Task: estimate the HSE06 result for ordered Rb<sub>0.5</sub>Li<sub>0.5</sub>TlCl<sub>4</sub> (space group R32, No. 155).
Answer: calculated bandgap energy 3.44 eV

Task: estimate the r2SCAN+SOC result for chalcopyrite AgGaS2 (space group I-42d).
Answer: spin-splitting energy ΔE (VB) 2 meV, VB spin-splitting coefficient α 0.07 eV Å and energy separation of the spin-split conduction bands 0.00 meV

Task: estimate the r2SCAN result for ordered Na<sub>1.5</sub>Li<sub>0.5</sub>ZnH<sub>4</sub> (space group P-3m1, No. 164).
Answer: E<sub>form</sub> -0.24 eV/atom

Q: What does r2SCAN give for YTiIr2Al (space group I-4m2)?
A: The volume per atom is 18.4 A^3/atom.

Q: What does r2SCAN give for calcium ruthenium iridium germanide (CaRuIrGe<sub>2</sub>) (space group I-4m2, No. 119)?
A: The bulk modulus B is 123 GPa.

Q: What does r2SCAN give for GdCuSi2 (space group Cmcm)?
A: The Si 3p PDOS per atom integrated over occupied states is 3.0 and the centroid of the occupied Si 3p PDOS (E<sub>F</sub> = 0) is -4.15 eV.

Q: What does HSE06 give for K<sub>4</sub>(O<sub>2</sub>)<sub>6</sub>Br (space group Im-3, No. 204)?
A: The calculated bandgap energy is 1.46 eV.

Task: estimate the r2SCAN result for intermetallic La<sub>3</sub>Mg<sub>7</sub>Zn<sub>4</sub> (space group C2/m, No. 12).
Answer: C<sub>44</sub> 25.5 GPa, C<sub>55</sub> 18.8 GPa, C<sub>66</sub> 21.5 GPa, C<sub>15</sub> 2.7 GPa, C<sub>25</sub> -8.3 GPa and C<sub>35</sub> 8.8 GPa

Task: estimate the r2SCAN result for AmReH9 (space group P63/mmc).
Answer: electron effective mass in the ab plane 1.0 m0 and electron effective mass m<sub>e</sub>* along the c direction 0.53 m0

Q: What does r2SCAN give for Y2IrAgC (space group P4/mmm)?
A: The Y 4d PDOS at E<sub>F</sub> (states/eV/Y atom) is 0.36, the Ir 5d PDOS at E<sub>F</sub> (states/eV/Ir atom) is 0.21, the Ag 4d PDOS at E<sub>F</sub> (states/eV/Ag atom) is 0.030 and the C 2p PDOS at E<sub>F</sub> (states/eV/C atom) is 0.071.

Q: What does r2SCAN give for intermetallic MnCo<sub>4</sub>In (space group F-43m, No. 216)?
A: The interband ε<sub>2</sub> at 0.5 eV is 135, the interband ε<sub>2</sub> at 0.75 eV is 46, the interband ε<sub>2</sub> at 1 eV is 28, the interband ε<sub>2</sub> at 1.25 eV is 23, the interband ε<sub>2</sub> at 1.5 eV is 15 and the interband ε<sub>2</sub> at 2 eV is 17.

Q: What does r2SCAN give for La2Ti3O9 (space group P21)?
A: The NN Ti–O separation is 1.75 Å and the NN La–O separation is 2.34 Å.